binary-encounter-Bethe (BEB) theory on Hartree-Fock orbitals with an ωB97M-V threshold predicts that gaseous SO2Br (name: bromodioxosulfur) (remark: not checked against measurements) has a peak total electron-impact ionization cross section of 8.31 Å² and an electron energy at the peak of the ionization cross section of 84 eV.

DFT (r2SCAN) gives C on O's site in MgO (space group Fm-3m) (charge -2) an on-site force constant of C (in any direction) of 23.0 eV/Å².

DFT (r2SCAN) gives interstitial oxygen in low-density amorphous InGaZnO4 (4.75 g/cm³) (site whose relaxed geometry at charge 0 is a peroxide anion, neighbors In at 2.17 and 2.25 Å for one O, Zn at 2.09 Å and In at 2.16 Å for its partner, E_F at the bottom of the conduction band, ½O2 as reference) (remark: a learned potential made the glass; not checked against measurements, and a related check on crystals missed; a single hole may be bound too weakly; one site in one model; includes a lasting rearrangement of the glass) a formation energy (charge -1) of -0.36 eV.

DFT (r2SCAN) gives ZrTi2O (space group Cmmm) (geometry optimized at the r²SCAN level, axis convention c < a < b) a product ρλ of resistivity and mean free path (constant mean free path, along a) of 11.3 ×10⁻¹⁶ Ω m², a product ρλ of resistivity and mean free path (constant mean free path, along b) of 14.0 ×10⁻¹⁶ Ω m², a product ρλ of resistivity and mean free path (constant mean free path, along c) of 22.5 ×10⁻¹⁶ Ω m² and a product ρλ of resistivity and mean free path (constant mean free path, from the conductivity's mean over directions) of 14.7 ×10⁻¹⁶ Ω m².

transition-state theory on r2SCAN+rVV10 predicts that the reaction MoO2Cl2 → MoO2Cl* + Cl* at a full inhibitor layer of aniline (bound by aniline → C6H6N* + H*; 4.5 per nm²) on bare TiSi2 (C54) (001) (supercell area 1.57 nm², p_gas = 10 Pa) (remark: not checked against measurements; from a constrained structure, not a true saddle; the slab has a lower form; the top may be a constrained point on the way into the layer; with estimated vibrations) has a Arrhenius activation energy of the reaction from the adsorbed state (400 °C) of 0.73 eV, a log10 of the prefactor of the reaction from the adsorbed state in s⁻¹ (400 °C) of 12.2, a log10 of the rate constant of the reaction from the adsorbed state in s⁻¹ (400 °C) of 6.7 and a log10 of the forward rate per site in s⁻¹, ignoring the reverse reaction (400 °C) of -3.9.

scalar-relativistic PBE0 predicts that the vanadium–arsenic neutral-atom pair in isolation (lowest electronic state obtained, classical binary collision, repulsive part of the potential only, energy in the centre-of-mass frame) (remark: not checked against measurements) has a momentum-transfer cross section (at 100 eV) of 3.76 Å², a momentum-transfer cross section (at 300 eV) of 2.30 Å², a momentum-transfer cross section (at 1000 eV) of 1.15 Å² and a momentum-transfer cross section (at 3000 eV) of 0.583 Å².

transition-state theory on optB88-vdW//r2SCAN+rVV10 predicts that SnCl4 adsorbed on amorphous Al2O3 with 7.2 OH per 100 Å² of surface (supercell area 1.11 nm², p_gas = 10 Pa) (remark: not checked against measurements; one patch of a glass that a learned potential made; the slab has a lower form) has a log10 of the equilibrium fractional coverage by the intact molecule, ignoring reactions (250 °C) of -0.5.

transition-state theory on rev-vdW-DF2//r2SCAN+rVV10 predicts that the reaction O-H* + Hf(NMe2)4 → O-Hf(NMe2)3* + HNMe2 (Hf(NMe2)4 = tetrakis(dimethylamido)hafnium) at a full inhibitor layer of butylphosphonic acid (bound by BuPO3H2 + OH* → PC4H10O3* + H2O; 3.3 per nm²) on amorphous HfO2 with 6.7 OH per nm² (1.19 nm² cell, gas at 10 Pa) (remark: not checked against measurements; from a constrained structure, not a true saddle; one patch of a glass that a learned potential made; with estimated vibrations) has a log10 of the net rate per site in s⁻¹, ignoring competing reactions (150 °C) of -29.4, a log10 of the net rate per site in s⁻¹, ignoring competing reactions (250 °C) of -25.2 and a log10 of the net rate per site in s⁻¹, ignoring competing reactions (350 °C) of -22.3.

r2SCAN on PBEsol geometries predicts that randomly placed interstitial H atoms in Co (space group P63/mmc) (6.2 per 100 lattice sites, begun with parallel moments) (remark: this functional tends to overestimate metals' moments) has a mean size of an atom's magnetic moment of 1.65 μB and a largest size of an atom's magnetic moment of 1.85 μB.

r2SCAN+rVV10 gives a C atom (in C5MoO5; bonded to O and Mo; C-O 1.15 Å, C-Mo 2.04 Å; one of 4 alike) of the adsorbed product of the step Mo(CO)6 → Mo(CO)5* + CO on β-Si3N4(0001) with 6.0 NH2 and 6.0 NH per nm² (coverage 0.67 per nm²) (remark: the product may have lower forms) a height above the adsorbate-free surface's top heavy atom of 2.4 Å.

ωB97M-V/SMD//B3LYP-D4 predicts that the attack of HF(aq) that breaks the Si–N bond of Si(NHSiH3)(NH2)2-NH2 (a cluster representing silicon nitride) (extra explicit waters: 3, etchant: 1 M, mechanism: associative, path: alternative to the lowest found) (remark: this method missed its lab check; ωB97M-V's Si-N barriers are far below those from measured etch rates) has a Gibbs energy barrier at 25 °C (largest rise from the reactants or any minimum reached first) of 19.5 kJ/mol.

DFT (r2SCAN) predicts that a Mo dopant on a Si site in sinoite (Si2ON2) (remark: the spin is unsure) has a unpaired electrons (charge +2) of 0.0, a unpaired electrons (charge +1) of 1, a unpaired electrons (charge 0) of 2, a unpaired electrons (charge -2) of 2, a unpaired electrons (charge -3) of 1 and a local moment on the Mo atom (charge +1, in its PAW sphere) of 0.82 μB.